Simulation summary

- otherwise Cl-covered Si(001)-2×1, reaction Si(SiH3)4(g) → Si(SiH3)3* + SiH3* (dissociative adsorption) at the two atoms of one dimer (bare Si and bare Si), 2.36 nm² cell: HSE06-D3(BJ)//r²SCAN+rVV10 (remark: not checked against measurements) adsorption energy E_ads of the reactant (negative = exothermic) -1.40 eV, ΔE_rxn (separated reactants → product) -2.36 eV
- NH₂-terminated α-cristobalite SiO₂(101) surface (4.9 groups per nm²), reaction N-H* + AlCl3 → N-AlCl2* + HCl (first ligand exchange), 1.63 nm² cell: rev-vdW-DF2//r²SCAN+rVV10 (remark: not checked against measurements; the surface is metastable, as it has a lower form) E_ads before reaction (negative = bound) -2.15 eV, E_rxn (separated products vs. separated reactants) -0.77 eV, energy of reaction from isolated reactants to isolated products, at the best site identified -0.83 eV, reaction energy ΔE, separated reactants → adsorbed products (before desorption) -1.25 eV, E_des (product) 0.48 eV